First-principles data

Li₂MgBr₄ [Cmmm, orthorhombic], point defect Au_Mg, sublattice concentration 1/8 / r2SCAN+D3(BJ)-ATM / calculated widest band gap in the vicinity of the Fermi level 2.981 eV / calculated electronic gap between occupied and empty levels 0.465 eV
dittmarite-type KH₂NiPO₅(100) slab, slab thickness = 8.3 Å / HSE06 hybrid DFT / film thickness t from the outermost nuclear positions 7.761 Å / separation of the closest pair of atoms 0.971 Å